With HSE06, we obtain for a neutral O-site vacancy (site 1 of 7) in O$_{7}$Sr$_{2}$V$_{2}$ in P$\bar{1}$ (44-atom cell) a mean outward shift of the defect site's first shell of neighbours of 0.305 Å and a largest shift of a host atom of 0.327 Å.
With r2SCAN, we obtain for the (110) facet of Nb$_{2}$TaW$_{3}$ in P4/mmm (4.5 Å film) a work function of 4.6 eV.
Calculations on Au substituting for Cd (site 1 of 2) in Mg5Cd3S8 in P-4 (1 in 6) with HSE06 (remark: doubtful: it includes the strain energy of another functional's geometry) yield a substitution energy of 3.0 eV.
With PBEsol, we obtain for the (11-20) surface of Sc2AsTe in P63/mmc (3.9 Å film) a surface energy of 0.9 J/m2.
With r2SCAN, we obtain for the (010) facet of GaSi$_{3}$Ti$_{2}$ in Amm2 (3.6 Å film) a work function of 4.7 eV.
With r2SCAN, we obtain for Ta4MoWO12 in C2/m (remark: doubtful: the cell and its end members may not have kept one structure) an energy of mixing from Ta2MoO6 and Ta2WO6 in the P-31m structure of -18.81 meV/atom.
Calculations on the (001) surface of HfNb2Sb in Cmcm (7.1 Å film) with HSE06 (remark: doubtful: it includes the strain energy of another functional's geometry) yield a surface energy of 2.0 J/m2.
With r2SCAN, we obtain for the (010) facet of N$_{2}$TiZr$_{2}$ in C2/m (9.2 Å film) a computed band gap of 0.0 eV.
Calculations on Pt on the Rh site in BiMg$_{2}$O$_{6}$Rh in R3 (1 in 4) with HSE06 (remark: doubtful: it includes the strain energy of another functional's geometry) yield a substitution energy of 1.8 eV.
Calculations on a neutral Nb-site vacancy (site 2 of 4) in As$_{2}$Nb$_{3}$P in Imm2 (36-atom cell, from the pure elements) with HSE06 (remark: doubtful: it includes the strain energy of another functional's geometry) yield a defect formation energy of 4.9 eV.
With PBEsol, we obtain for GeO$_{8}$Ti$_{2}$Zr in Cmm2 an energy of formation of -2.8 eV/atom.
With r2SCAN, we obtain for the (100) facet of AgInTi in C2/m (14.3 Å film) a mean distance to the nearest neighbour of 2.856 Å, a distance between the film's outermost nuclei of 12.33 Å and a shortest distance between two atoms of 2.789 Å.